DFT results

[r2SCAN+rVV10] MnNb2S6 in C2/m: effective hole mass parallel to b = 3.0 m_0, m* of holes at 20° from the normal to (001) = 4.3 m_0, hole effective mass at 20° from the a axis = 10 m_0
[r2SCAN+rVV10] ScCs₂I₅ in I4mm: basal-plane hole effective mass = 1.2 m_0, m*h,∥c = 2.5 m_0
[r2SCAN+rVV10] Rb3PaS4 in Cmmm: m*h,∥c = 1.1 m_0, effective hole mass parallel to b = 1.2 m_0, hole mass along the a-axis = 1.8 m_0
[r2SCAN meta-GGA] LaCa₂SbO₆ in R3̄: basal-plane hole effective mass = 3.6 m_0, m*h,∥c = 4.8 m_0
[r2SCAN meta-GGA] Na3Np3HfS8 in R-3m: basal-plane hole effective mass = 0.80 m_0
[r2SCAN meta-GGA] ordered In₀.₅Ga₀.₅AlO₃ in C2/c: hole effective mass at 7° from the a axis = 1.1 m_0, m* of holes at 7° from the normal to (001) = 3.6 m_0, effective hole mass parallel to b = 19 m_0
[r2SCAN+U] MnB₂O₄ in C2/c: effective hole mass parallel to b = 2.3 m_0, hole effective mass at 2° from [101̄] = 4.6 m_0, m* of holes at 23° from the normal to (001) = 8.2 m_0
[r2SCAN+rVV10] ZnNa₂GeSe₄ in I4̄: basal-plane hole effective mass = 1.1 m_0, m*h,∥c = 0.38 m_0
[r2SCAN+U] CrCuKF₆ in P2₁/c: effective hole mass parallel to b = 36 m_0, hole effective mass along [101] = 44 m_0
[r2SCAN+rVV10] TlAg2RhCl8 in P2/m: hole effective mass along [101] = 0.94 m_0, effective hole mass parallel to b = 0.95 m_0, hole effective mass at 3° from [101̄] = 21 m_0
[r2SCAN meta-GGA] rubidium hexafluorotantalate(V) (RbTaF₆) in R3̄: basal-plane hole effective mass = 22 m_0, m*h,∥c = 42 m_0
[r2SCAN+U] Ra2UF8 in C2/m: effective hole mass parallel to b = 8.2 m_0
[r2SCAN meta-GGA] BiLaO₃ in P2₁/c: effective hole mass parallel to b = 1.6 m_0, hole effective mass at 12° from [101] = 3.7 m_0, hole effective mass at 7° from [101̄] = 9.1 m_0
[r2SCAN meta-GGA] Y₆TeO₁₂ in R3̄: basal-plane hole effective mass = 3.3 m_0, m*h,∥c = 12 m_0
[r2SCAN+U] VY₂O₅ in C2/c: effective hole mass parallel to b = 6.6 m_0, hole effective mass mh* at 13° from the (100) normal = 8.9 m_0, mh* (13° from c) = 43 m_0
[r2SCAN meta-GGA] NaInSiS4 in Cmcm: m*h,∥c = 0.90 m_0, hole mass along the a-axis = 1.8 m_0, effective hole mass parallel to b = 6.6 m_0